DFT results

At the PBEsol level, the scandium yttrium nitride Sc₆YN₇ (I4/mmm) shows a softest optical mode frequency at q = 0 (negative if unstable) of 108.5 cm⁻¹.

According to PBEsol, LaNi₂Ga₅ intermetallic (Immm) has a compression modulus of 102 GPa.

At the MS2 level, Sr₂F₂ClBr (P4mm) (on the lattice of Ba2F2ClBr) shows a calculated E_g^dir of 5.468 eV.

According to r2SCAN, CaGeSe₂ (Pm) has an average electron effective mass of 0.28 mₑ.

At the HISS level, Pb₂SnSTe₂ (P3m1) shows a calculated E_g^dir of 0.955 eV.

According to HSE06, Cu2SnTe3 (Imm2) (remark: doubtful) has a calculated band gap E_g of 0.28 eV.

According to PBEsol, the magnesium scandium hafnium nitride MgSc₂HfN₄ (P2/m) (+2% uniaxial strain along [100]) has a calculated band gap E_g of 0.00 eV.

According to r2SCAN, Mn₃Ni₂ intermetallic (P4/mmm) has a net magnetic moment μ of 2.64 Bohr magnetons per atom.

At the r2SCAN level, PbZn3TeSSe2 (Cm) shows an average electron effective mass of 0.26 mₑ.

At the DD-RSH-CAM level, rubidium dibromoiodate (RbIBr₂) (P6₃/mmc) shows a calculated band gap E_g of 4.88 eV.

At the r2SCAN level, VGaF3 (Pm-3m) shows a net magnetic moment μ of 0.00 Bohr magnetons per atom.

According to AM05, TiCu₂ intermetallic (Cmcm) has an electronic density of states near the Fermi level (within about 0.2 eV) of 0.531 states/eV per atom.